When the Al5P3Sb2(100) surface [Imm2] (4.1 Å film) is calculated with HSE06, the valence band maximum below the vacuum level is 6.12 eV. When the (010) surface of Ca2ZrO4 [Pbam] (14.7 Å film) is calculated with r2SCAN+D3(BJ)-ATM, the valence band maximum below the vacuum level is 5.10 eV. When the Pd2SeS3(100) surface [P2_1] (5.8 Å film) is calculated with MS-PBEl, the valence band maximum below the vacuum level is 5.35 eV. When the SrNi2F6(11-20) surface [P-31m] (5.2 Å film) is calculated with PBEsol, the valence band maximum below the vacuum level is 6.12 eV.